Relaxed structures from a DFT study of cyclo[CH2CH2CH2CHCH] adsorbed on Pt(111)

They can include metastable forms and reference structures, such as a clean host or a free molecule. Learned potentials proposed many of the starting structures, and made any amorphous part.

A slab (C5H8Pt76), relaxed in rev-vdW-DF2 with the first 38 atoms held:
89
Lattice="12.1874 0 0 -6.0937 10.5546 0 0 0 25" pbc="T T F"
Pt 0 0 6
Pt 4.811 0.555 6
Pt 9.622 1.111 6
Pt 2.245 1.667 6
Pt 7.056 2.222 6
Pt -0.321 2.777 6
Pt 4.49 3.333 6
Pt 9.301 3.889 6
Pt 1.924 4.444 6
Pt 6.735 5 6
Pt -0.641 5.555 6
Pt 4.169 6.111 6
Pt -3.207 6.666 6
Pt 1.604 7.222 6
Pt 6.414 7.777 6
Pt -0.962 8.333 6
Pt 3.849 8.888 6
Pt -3.528 9.444 6
Pt 1.283 9.999 6
Pt 3.207 0.37 8.283
Pt 8.018 0.926 8.283
Pt 0.641 1.481 8.283
Pt 5.452 2.037 8.283
Pt 10.263 2.592 8.283
Pt 2.886 3.148 8.283
Pt 7.697 3.703 8.283
Pt 0.321 4.259 8.283
Pt 5.132 4.814 8.283
Pt -2.245 5.37 8.283
Pt 2.566 5.925 8.283
Pt 7.377 6.481 8.283
Pt 0 7.036 8.283
Pt 4.811 7.592 8.283
Pt -2.566 8.147 8.283
Pt 2.245 8.703 8.283
Pt -5.132 9.258 8.283
Pt -0.321 9.814 8.283
Pt 4.49 10.369 8.283
Pt 6.418 0.74 10.532
Pt 11.234 1.296 10.542
Pt 8.655 2.407 10.535
Pt -1.281 4.067 10.537
Pt 8.327 5.176 10.54
Pt 0.964 5.736 10.525
Pt 5.774 6.295 10.543
Pt -1.608 6.845 10.535
Pt 3.214 7.402 10.537
Pt -4.169 7.967 10.537
Pt 0.645 8.513 10.539
Pt 5.468 9.081 10.541
Pt -1.922 9.627 10.534
Pt 2.895 10.183 10.537
Pt 1.628 0.218 10.588
Pt 3.848 1.858 10.572
Pt 1.298 2.949 10.566
Pt 6.06 3.511 10.59
Pt 3.54 4.615 10.565
Pt 0.012 0.015 12.84
Pt 4.841 0.53 12.801
Pt 9.638 1.12 12.832
Pt 7.075 2.229 12.831
Pt -0.32 2.79 12.832
Pt 9.299 3.899 12.832
Pt 1.904 4.488 12.797
Pt 6.734 5.007 12.842
Pt -0.646 5.564 12.828
Pt 4.176 6.126 12.833
Pt -3.204 6.668 12.832
Pt 1.613 7.235 12.831
Pt 6.419 7.785 12.836
Pt -0.955 8.323 12.828
Pt 3.86 8.9 12.831
Pt -3.527 9.439 12.83
Pt 1.306 10 12.825
Pt 2.272 1.684 13.025
Pt 4.478 3.326 13.019
H 4.94 0.393 15.033
C 2.692 2.175 15.048
C 3.903 3.069 15.047
H 1.754 2.687 15.308
H 3.691 4.116 15.309
H 2.562 0.021 15.575
H 6.002 2.557 15.565
C 4.559 0.915 15.947
C 3.03 0.958 15.913
C 4.97 2.389 15.908
H 4.968 0.363 16.805
H 2.639 1.163 16.929
H 4.896 2.824 16.924

A slab (C5H8Pt76), relaxed in rev-vdW-DF2 with the first 38 atoms held:
89
Lattice="12.1874 0 0 -6.0937 10.5546 0 0 0 25" pbc="T T F"
Pt 0 0 6
Pt 4.811 0.555 6
Pt 9.622 1.111 6
Pt 2.245 1.667 6
Pt 7.056 2.222 6
Pt -0.321 2.777 6
Pt 4.49 3.333 6
Pt 9.301 3.889 6
Pt 1.924 4.444 6
Pt 6.735 5 6
Pt -0.641 5.555 6
Pt 4.169 6.111 6
Pt -3.207 6.666 6
Pt 1.604 7.222 6
Pt 6.414 7.777 6
Pt -0.962 8.333 6
Pt 3.849 8.888 6
Pt -3.528 9.444 6
Pt 1.283 9.999 6
Pt 3.207 0.37 8.283
Pt 8.018 0.926 8.283
Pt 0.641 1.481 8.283
Pt 5.452 2.037 8.283
Pt 10.263 2.592 8.283
Pt 2.886 3.148 8.283
Pt 7.697 3.703 8.283
Pt 0.321 4.259 8.283
Pt 5.132 4.814 8.283
Pt -2.245 5.37 8.283
Pt 2.566 5.925 8.283
Pt 7.377 6.481 8.283
Pt 0 7.036 8.283
Pt 4.811 7.592 8.283
Pt -2.566 8.147 8.283
Pt 2.245 8.703 8.283
Pt -5.132 9.258 8.283
Pt -0.321 9.814 8.283
Pt 4.49 10.369 8.283
Pt 6.421 0.74 10.53
Pt 11.233 1.295 10.543
Pt 8.656 2.408 10.535
Pt -1.28 4.067 10.538
Pt 8.328 5.177 10.54
Pt 0.965 5.736 10.527
Pt 5.774 6.295 10.543
Pt -1.606 6.845 10.538
Pt 3.214 7.402 10.538
Pt -4.169 7.966 10.537
Pt 0.645 8.514 10.539
Pt 5.467 9.081 10.542
Pt -1.923 9.624 10.531
Pt 2.894 10.182 10.54
Pt 1.626 0.216 10.585
Pt 3.848 1.859 10.571
Pt 1.297 2.95 10.565
Pt 6.062 3.511 10.587
Pt 3.539 4.616 10.564
Pt 0.011 0.013 12.841
Pt 4.837 0.537 12.799
Pt 9.637 1.12 12.833
Pt 7.072 2.225 12.83
Pt -0.318 2.789 12.834
Pt 9.301 3.899 12.832
Pt 1.906 4.484 12.801
Pt 6.737 5.007 12.843
Pt -0.644 5.566 12.829
Pt 4.176 6.124 12.835
Pt -3.203 6.669 12.832
Pt 1.613 7.236 12.832
Pt 6.42 7.785 12.836
Pt -0.955 8.33 12.831
Pt 3.859 8.899 12.832
Pt -3.524 9.441 12.829
Pt 1.3 10.002 12.829
Pt 2.271 1.678 13.016
Pt 4.486 3.327 13.01
C 2.733 2.118 15.024
C 3.943 3.026 15.024
H 3.507 0.086 15.295
H 5.683 1.722 15.302
H 1.811 2.638 15.33
H 3.703 4.057 15.326
C 3.078 0.908 15.898
C 5.007 2.359 15.902
H 2.194 0.504 16.411
H 5.635 3.097 16.42
C 4.17 1.46 16.834
H 4.765 0.666 17.308
H 3.713 2.067 17.633
